wurtzite gallium mononitride (#186), Ca(Ga) defect, charge 0, spin 1/2, about Cs symmetry, nucleus: Ga with 4 N at 1.93 to 1.95 Å, 3.38 Å from the atom with the most spin; DD-PBE0 on HSE06 geometries; e²qQ/h for ⁶⁹Ga -3.76 MHz; integrated spin magnetization in the atom's Voronoi volume -0.002 electrons
beta-gallium sesquioxide, Sr(Ga) defect, charge 0, spin 1/2, on the Ga site with 6 O at a mean 2.00 Å, about C1 symmetry, nucleus: Ga with 6 O at 1.93 to 2.08 Å, 3.25 Å from the atom with the most spin; HSE06 hybrid DFT (remark: a lower, rearranged state exists); e²qQ/h for ⁶⁹Ga 9.44 MHz; nuclear quadrupole coupling asymmetry η 0.39; integrated spin magnetization in the atom's Voronoi volume -0.003 electrons; Ns↑ − Ns↓ in the atom's PAW sphere -0.002 electrons; l = 1 component of the spin population in the atom's PAW sphere -0.002 electrons